When C10H11NTe (space group P-1) is calculated with r2SCAN+rVV10, the carbon 2p occupation number per atom is 2.9, the mean energy of the filled carbon 2p states measured from the valence band edge is -5.13 eV, the hydrogen 1s occupation number per atom is 0.7, the mean energy of the filled hydrogen 1s states measured from the valence band edge is -6.27 eV, the nitrogen 2p occupation number per atom is 3.1 and the mean energy of the filled nitrogen 2p states measured from the valence band edge is -4.92 eV.

When Al3 C3 Ti4 W2 (space group C2/c, No. 15) is calculated with r²SCAN, the carbon 2p occupation number per atom is 3.3 and the occupied C 2p band center relative to the Fermi level is -4.59 eV.

When VW3(PO4)6 (space group P1) is calculated with r2SCAN+U, the oxygen 2p occupation number per atom is 5.0 and the mean energy of the filled oxygen 2p states measured from the valence band edge is -5.00 eV.

We ran r²SCAN on Ge1 Rh5 Ta2 (space group Pbam, No. 55) and found that its tantalum 5d occupation number per atom is 3.7, its occupied Ta 5d band center relative to the Fermi level is -4.23 eV, its rhodium 4d occupation number per atom is 8.3, its occupied Rh 4d band center relative to the Fermi level is -3.75 eV, its germanium 4s occupation number per atom is 1.3 and its occupied Ge 4s band center relative to the Fermi level is -10.62 eV.

We ran r²SCAN on LiLa2Rh4As3 (space group P-4m2) and found that its lanthanum 5d occupation number per atom is 2.1, its occupied La 5d band center relative to the Fermi level is -2.85 eV, its lanthanum 4f occupation number per atom is 0.2, its occupied La 4f band center relative to the Fermi level is -1.93 eV, its rhodium 4d occupation number per atom is 8.3 and its occupied Rh 4d band center relative to the Fermi level is -2.75 eV.

When Bi1 Ti1 Zr2 (space group P4/mmm, No. 123) is calculated with r²SCAN, the bismuth 6p occupation number per atom is 3.6 and the occupied Bi 6p band center relative to the Fermi level is -3.61 eV.

We ran r2SCAN+rVV10 on Ag2 Ba1 Ge1 S2 Se2 (space group C2, No. 5) and found that its germanium 4p occupation number per atom is 2.2, its selenium 4p occupation number per atom is 4.8, its mean energy of the filled selenium 4p states measured from the valence band edge is -3.43 eV, its sulfur 3p occupation number per atom is 4.9 and its mean energy of the filled sulfur 3p states measured from the valence band edge is -3.83 eV.

We ran r²SCAN on Hf2 Ni1 S4 (space group Cm, No. 8) and found that its nickel 3d occupation number per atom is 8.9, its mean energy of the filled nickel 3d states measured from the valence band edge is -1.84 eV, its hafnium 5d occupation number per atom is 2.8, its sulfur 3p occupation number per atom is 4.6 and its mean energy of the filled sulfur 3p states measured from the valence band edge is -4.43 eV.

When Al2 Mg3 Y3 Zn1 (space group P6̄2m, No. 189) is calculated with r²SCAN, the yttrium 4d occupation number per atom is 2.3, the occupied Y 4d band center relative to the Fermi level is -1.42 eV, the zinc 3d occupation number per atom is 10, the occupied Zn 3d band center relative to the Fermi level is -7.26 eV, the aluminum 3p occupation number per atom is 2.9 and the occupied Al 3p band center relative to the Fermi level is -1.53 eV.

When O12 Te3 W1 (space group P2, No. 3) is calculated with r²SCAN, the tungsten 5d occupation number per atom is 3.0, the mean energy of the filled tungsten 5d states measured from the valence band edge is -4.06 eV, the tellurium 5s occupation number per atom is 0.7, the mean energy of the filled tellurium 5s states measured from the valence band edge is -9.81 eV, the tellurium 5p occupation number per atom is 1.3 and the mean energy of the filled tellurium 5p states measured from the valence band edge is -5.51 eV.

We ran r²SCAN on Ga4 Pd3 Sn1 Sr2 (space group P4̄m2, No. 115) and found that its palladium 4d occupation number per atom is 9.4, its occupied Pd 4d band center relative to the Fermi level is -3.27 eV, its gallium 4s occupation number per atom is 1.3, its occupied Ga 4s band center relative to the Fermi level is -6.31 eV, its gallium 4p occupation number per atom is 2.3 and its occupied Ga 4p band center relative to the Fermi level is -2.73 eV.

When NaCl-type DySb is calculated with r2SCAN+rVV10, the dysprosium 5d occupation number per atom is 2.0, the antimony 5s occupation number per atom is 1.5, the occupied Sb 5s band center relative to the Fermi level is -9.14 eV, the antimony 5p occupation number per atom is 3.9 and the occupied Sb 5p band center relative to the Fermi level is -2.28 eV.

When Ca1 La2 Mo1 O6 (space group P2₁/c, No. 14) is calculated with r2SCAN+U, the lanthanum 5d occupation number per atom is 1.2, the mean energy of the filled lanthanum 5d states measured from the valence band edge is -3.79 eV, the lanthanum 4f occupation number per atom is 0.2, the mean energy of the filled lanthanum 4f states measured from the valence band edge is -2.89 eV, the molybdenum 4d occupation number per atom is 3.7 and the mean energy of the filled molybdenum 4d states measured from the valence band edge is -3.71 eV.

When Ca1 F4 Na2 (space group I4₁/amd, No. 141) is calculated with r²SCAN, the fluorine 2p occupation number per atom is 5.8 and the mean energy of the filled fluorine 2p states measured from the valence band edge is -0.84 eV.

When Ir1 Mn1 Si1 Ti1 (space group F4̄3m, No. 216) is calculated with r²SCAN, the silicon 3p occupation number per atom is 3.0 and the mean energy of the filled silicon 3p states measured from the valence band edge is -4.95 eV.

We ran r2SCAN+rVV10 on ScH2Cl3 (space group P63/mmc) and found that its scandium 3d occupation number per atom is 1.5, its hydrogen 1s occupation number per atom is 1.0, its mean energy of the filled hydrogen 1s states measured from the valence band edge is -3.02 eV, its chlorine 3p occupation number per atom is 5.4 and its mean energy of the filled chlorine 3p states measured from the valence band edge is -1.59 eV.